Calculated properties

Calculations on Pt5PdGe2Si (Amm2) with DFT-PBEsol yield a formation energy from the elements of -0.53 eV per atom.

With DFT (LDA), we obtain for VSe₂ (#164) a formation energy from the elements of -0.74 eV per atom.

Calculations on Ta₄Co₆RuCu (#8) with DFT-r2SCAN (remark: doubtful: it includes the strain energy of another functional's geometry) yield a formation energy from the elements of -0.07 eV per atom.

Calculations on InSbO₂S₂ (#65) with AM05 (remark: doubtful: it includes the strain energy of another functional's geometry) yield a formation energy from the elements of -0.67 eV per atom.

Calculations on Zr₂S₃Se (#156) with rev-vdW-DF2 yield a formation energy from the elements of -1.62 eV per atom.

Calculations on EuAg₂Ga (#62) with PBE+U yield a formation energy from the elements of -0.31 eV per atom.

With PBE+U, we obtain for Ni₃As₄O₆F₆ (#217) a formation energy from the elements of -1.94 eV per atom.

With DFT (LDA), we obtain for MgZnTe2 (P3m1) a formation energy from the elements of -0.60 eV per atom.

With PET-OMAD-S (machine-learned potential), we obtain for Sc₃In₂N₅ (#139) a formation energy from the elements of -1.14 eV per atom.

Calculations on InGaAl₂N₄ (#1) with PET-OMat-S (machine-learned potential) yield a formation energy from the elements of -0.81 eV per atom.

Calculations on InAl₂As₂Sb (#44) with MACE-MPA-0+D3(BJ) (machine-learned potential) yield a formation energy from the elements of -0.22 eV per atom.

Calculations on La2Ag2Mn3O10 (I4/mmm) with PBE+U yield a formation energy from the elements of -2.13 eV per atom.

Calculations on MgCuSbBr (#123) with PBEsol+D3(BJ) (remark: doubtful: it includes the strain energy of another functional's geometry) yield a formation energy from the elements of -0.21 eV per atom.

Calculations on Sn₂Hg₃Se₄Te (#107) with DFT-PBE (remark: doubtful: it includes the strain energy of another functional's geometry) yield a formation energy from the elements of -0.25 eV per atom.

With DFT-PBE, we obtain for MnFePt₄Al₂ (#166) (remark: doubtful: it includes the strain energy of another functional's geometry) a formation energy from the elements of -0.65 eV per atom.

With DFT-PBEsol, we obtain for LuNbO₄ (#4) a formation energy from the elements of -3.19 eV per atom.

With DFT-PBEsol, we obtain for InScN2 (P3m1) (P3m1 order with 38% unlike pairs) (remark: doubtful: it includes the strain energy of another functional's geometry) a formation energy from the elements of -0.89 eV per atom.

Calculations on Pb2HgSeTe2 (I4mm) with PET-OMat-S (machine-learned potential) yield a formation energy from the elements of -0.29 eV per atom.

Calculations on Zn4Te3S (Cm) (P1 order with 46% unlike pairs) with PBE+D3(BJ) (remark: doubtful: it includes the strain energy of another functional's geometry) yield a formation energy from the elements of -0.46 eV per atom.

Calculations on V₂SiGe (#47) with DFT-r2SCAN (remark: doubtful: it includes the strain energy of another functional's geometry) yield a formation energy from the elements of -0.18 eV per atom.

With DFT-PBE, we obtain for HfTaSi₄ (#22) a formation energy from the elements of -0.48 eV per atom.

Calculations on Ga₂AlAs₃ (#119) with DFT-PBEsol yield a formation energy from the elements of -0.35 eV per atom.

Calculations on Ti₄S₇Se (#160) with RPBE (remark: doubtful: it includes the strain energy of another functional's geometry) yield a formation energy from the elements of -1.11 eV per atom.

With MACE-MPA-0 (machine-learned potential), we obtain for PbGe₃Se₂Te₂ (#12) a formation energy from the elements of -0.21 eV per atom.